Simulation summary

compound	space group	system	theory	remark	result
Ni3CoFe2Mn2	P4mm, tetragonal	at 5 GPa	GGA-PBEsol	doubtful	degree of spin polarisation around EF 19.08 %
CoFe	Cmmm	+0.5% uniaxial strain along [001]	GGA-PBEsol	-	degree of spin polarisation around EF -64.06 %; uniaxial tensile stress (negative in compression) 1.272 GPa
VRuSi	P31m	on the lattice of WRuSi	r²SCAN+rVV10	-	degree of spin polarisation around EF 36.44 %; maximum site-projected spin moment 0.850 μB
MoLa2N2O2	P-6m2, hexagonal	-	GGA-PBE	doubtful	degree of spin polarisation around EF -28.74 %
PtNiCu2	Cm	-	r²SCAN	doubtful	degree of spin polarisation around EF -50.62 %
Zr2WVSe8	-	sheet	GGA-PBEsol	-	degree of spin polarisation around EF 15.76 %; maximum site-projected spin moment 1.117 μB
MnPd2Co2	R3m, rhombohedral	+2.4% biaxial strain in the (0001) plane	GGA-PBEsol	-	degree of spin polarisation around EF -39.63 %; half-trace of the in-plane stress tensor (compression negative) 7.181 GPa
La4Ni3O10	I4/mmm	-0.8% biaxial strain in the (001) plane	GGA-PBEsol	doubtful	degree of spin polarisation around EF -1.77 %; maximum site-projected spin moment 0.090 μB
RuTiSr2O6	P4/mmm, tetragonal	-	DFT-LDA	doubtful	degree of spin polarisation around EF 7.97 %; maximum site-projected spin moment 0.139 μB
SnFe2PbO6	P4/mmm, tetragonal	-	r²SCAN	doubtful	degree of spin polarisation around EF 27.00 %
NiAg	R-3m	-	GGA-PBE	doubtful	degree of spin polarisation around EF -58.70 %
CrTiNbN3	P3m1	-3% biaxial strain in the (0001) plane	GGA-PBE	-	degree of spin polarisation around EF 1.79 %; maximum site-projected spin moment 2.335 μB; half-trace of the in-plane stress tensor (compression negative) -15.41 GPa
EuSnN2	P3m1	+0.8% biaxial strain in the (0001) plane	GGA-PBEsol	doubtful	degree of spin polarisation around EF 88.62 %
NaCl-type thulium monoantimonide	-	-	r²SCAN	-	degree of spin polarisation around EF -86.78 %; maximum site-projected spin moment 1.552 μB
Ag3IrN	Pm-3m, cubic	-	GGA-PBEsol	doubtful	degree of spin polarisation around EF -11.48 %; maximum site-projected spin moment 0.206 μB
Al7Ag3Co4	P3m1, trigonal	on the lattice of Co4Cu3Al7	GGA-PBE	doubtful	degree of spin polarisation around EF -24.82 %
MnRuY2O6	Fm-3m, cubic	-	GGA-PBE	-	degree of spin polarisation around EF -26.27 %; maximum site-projected spin moment 2.712 μB
NiFeSr2O6	P4/mmm, tetragonal	-	AM05	doubtful	degree of spin polarisation around EF -57.97 %
Bi4Mn2CaBa	P4mm, tetragonal	-	r²SCAN	not the ground state	degree of spin polarisation around EF -22.40 %; maximum site-projected spin moment 4.085 μB
Co6FeMn	P4/mmm, tetragonal	-	GGA-PBEsol	doubtful	degree of spin polarisation around EF 2.63 %